[HISS] V_O with SH added, near the amorphous SiO₂/amorphous InGaZnO₄ interface, distance from interface 1 into the amorphous InGaZnO₄: 1.3 Å (remark: one site in one model; shallow levels aren't counted; the passivant doesn't stay bonded at the defect; includes a wider rearrangement of the stack; a more oxidized form may be more stable): stable charge with the Fermi level at the VBM of amorphous InGaZnO4 = 6 e, stable charge with the Fermi level at the CBM of amorphous InGaZnO4 = 1 e
[ωB97M-V/SMD//B3LYP-D4] intermediate in the aqueous cleavage of the Si-Si bond of SiH3-SiH3 (a cluster model of silicon) by F⁻, no further explicit waters, etchant at 1 mol/L, associative path; at this point: adduct: Si-Si Wiberg bond order (bond to the leaving group) = 0.82, intrinsic atomic orbital charge on the central Si = 0.71 e, intrinsic atomic orbital charge on the leaving Si = 0.17 e, Si-F Wiberg bond order (new bond) = 0.34
[DFT-r2SCAN] Bi_W in a-W₃₆Si₁₄N₅₀, mean across local environments, one per site (remark: not checked against measurements; a learned potential made the glass; only 1 site gave a value; sites were chosen for an easy hop of the host's atom): binding energy to a neighbouring W vacancy (positive if they attract) = 0.81 eV, activation energy of the vacancy hop relative to W's own (barrier difference less binding) = -0.49 eV
[rev-vdW-DF2] Si₃H₈* → SiH₃SiHSiH₃* + H* over Ni/Si-terminated NiSi(111) carrying 1.9 dmap/nm², 1.54 nm² cell, dmap: 1-dimethylamino-2-propoxide (remark: this method missed its lab check on clean surfaces' barriers; an adsorbed state may be short-lived; it may split as it lands; the layer has a lower arrangement that the search missed): activation barrier from the adsorbed reactant = 0.20 eV
[HSE06 on r²SCAN geometries] In-Ga-O in the amorphous phase (In:Ga at. ratio 1:2), O vacancy with one H 3.7 Å away (charge 0; as H on metal; the missing O was bonded to 3 Ga; the metals nearest to the vacant site are Ga at 1.8 Å, Ga at 1.9 Å, In at 2.7 Å, Ga at 2.9 Å and Ga at 3.8 Å) (remark: not checked against measurements; a learned potential made the glass; this form is never the stable one in HSE06): standard deviation of the whole ESR pattern from In, Ga and H hyperfine splittings = 108.4 mT, standard deviation of the whole ESR pattern from In, Ga and H hyperfine splittings (without the nucleus that adds most) = 17.1 mT, participation ratio of the spin (as a share of a cell of about 180 atoms) = 0.029
[B3LYP-D4/C-PCM] first transition state in the aqueous cleavage of the Ge-O bond of Ge(OH)3-OSiH3 (a cluster model of SiGe's oxide) by HF, 4 further explicit waters, etchant at 1 mol/L, associative path; at this point: Ge-F forms: Ge-O distance (bond to the leaving group) = 1.772 Å, magnitude of the imaginary frequency = 76 cm-1, Ge-F distance (forming bond) = 2.616 Å, angle between the forming bond and the bond to the leaving group = 173 degrees
[LAK on r²SCAN geometries] a-In–Ga–Zn–O with cation ratio In:Ga:Zn = 10:1:1, O atom (bonded to 3 In; 3.19 Å from the defect) at an O vacancy with one H 3.6 Å away (charge -1; as H on metal; the missing O was bonded to 3 In and 1 Zn; the metals nearest to the vacant site are In at 1.7 Å, In at 2.0 Å, In at 2.3 Å, In at 3.5 Å and In at 3.9 Å) (remark: such values missed their lab check; a learned potential made the glass; it may ionize in a larger cell; metals trap two of the electrons, and in HSE06 such forms are almost never as stable as charge +1): quadrupole coupling C_Q of ¹⁷O = -3.12 MHz
[DFT-HSE06] N on O's site near the interface of amorphous Al2O3 on amorphous InGaZnO4, 2.6 Å into the amorphous Al2O3 from interface 2, at a site bonded to 2 Al (remark: one site in one model; its depth differs with its charge): net spin moment (charge state +5) = 0.00 μB, length of the N atom's shortest bond, to O (charge state +5) = 1.224 Å, intrinsic atomic orbital (IAO) charge of the N atom (charge state +5) = 0.38 e
[LAK on r²SCAN geometries] amorphous In-Zn oxide (In:Zn = 1:2), O atom (bonded to 2 In and 2 Zn; 2.42 Å from the defect) at interstitial H (charge -1; as H on metal; nearest metals Zn at 1.7 Å, Zn at 1.8 Å, In at 2.9 Å, Zn at 3.0 Å and Zn at 3.2 Å) (remark: such values missed their lab check; a learned potential made the glass; usually not the lowest form at this charge): quadrupole coupling C_Q of ¹⁷O = 1.42 MHz
[HSE06 on r²SCAN geometries] Ga-Zn-O in the amorphous phase (Ga:Zn at. ratio 1:5), O atom (bonded to 1 Ga and 2 Zn; 3.34 Å from the defect) at an O vacancy holding one H (charge -1; as H on metal; the missing O was bonded to 1 Ga and 3 Zn; nearest metals Zn at 1.6 Å, Zn at 2.2 Å, Zn at 2.2 Å, Ga at 2.3 Å and Zn at 3.3 Å) (remark: such values missed their lab check; a learned potential made the glass; it may ionize in a larger cell; metals trap two of the electrons, and in HSE06 such forms are almost never as stable as charge +1): quadrupole coupling C_Q of ¹⁷O = 5.45 MHz
[RPBE//rev-vdW-DF2] elementary step SiCl₄(ads) → SiCl₃(ads) + Cl(ads) on SiCl-precovered (3.8 nm⁻²) δ-Ni₂Si(100) with Ni termination, indexed in the b < a < c setting, supercell area of 1.05 nm² (remark: the saddle is mainly another motion than the bond's breaking; the reactant is unbound in this method, so this means little): activation barrier from the adsorbed reactant = 0.66 eV
[r²SCAN+rVV10] bare GaN(10-10), surface Ga atom (bonded to H and 3 N; 0.1 Å above the adsorbate-free surface's top heavy atom) beside reacted SiH3(NiPr2) (split into C6H16NSi (on Ga and N) and H (on Ga)), coverage 1.01 per nm² (remark: other products may be lower): bond length Ga-H = 1.56 Å, shortest bond length Ga-N = 1.94 Å, longest bond length Ga-N = 2.05 Å
[harmonic transition-state theory on optB88-vdW//rev-vdW-DF2] the reaction CH2CHCH(CH2)O* → CH2CCH(CH2)O* + H* on Ir(100) (remark: the same calculation in rev-vdW-DF2 missed its lab check on barriers): log10 of the forward rate constant in s⁻¹ (200 °C) = 8.4, log10 of the forward rate constant in s⁻¹ (300 °C) = 9.2, log10 of the forward rate constant in s⁻¹ (400 °C) = 9.9, log10 of the backward rate constant in s⁻¹ (300 °C, per site at unit coverages) = 7.6
[DFT-r2SCAN] a-In–Ga–Zn–O with cation ratio In:Ga:Zn = 2:1:2, In atom (bonded to 5 O; 2.71 Å from the defect) at interstitial H (charge +1; as a hydroxyl; nearest metals In at 2.6 Å, In at 2.7 Å, Ga at 2.7 Å, In at 2.8 Å and In at 3.0 Å) (remark: not checked against measurements; a learned potential made the glass; without the cell's charged background, about 0.2 eV higher per unit of positive charge; with the core hole its sign may differ): initial-state In 1s binding-energy shift (relative to its element's mean in the defect-free film) = 0.34 eV, initial-state In 1s binding-energy shift (relative to the same atom without the defect) = -0.09 eV
[BEEF-vdW on rescaled rev-vdW-DF2 geometries] subsurface C_i beneath Al/Ru-terminated RuAl(110), 1.3 C atoms/nm², lowest-energy site 2.15–4.3 Å below the surface (remark: the same calculation in rev-vdW-DF2 missed its lab check on pure metals): absorption energy (C taken from gaseous CH4 minus 2 H2, negative if exothermic) = 2.37 eV, energy relative to C on the surface = 1.00 eV
[r²SCAN+rVV10//rev-vdW-DF2] reaction MoH2(NH3)Cp2* → MoH2Cp2* + NH3* on Mo/N-terminated β-Mo2N(001) (remark: this method puts whole depositions too far uphill; an adsorbate's ring lies on the surface, and has nearly left its metal; the program warned about an electronic state): reaction energy (each species adsorbed separately) = -0.66 eV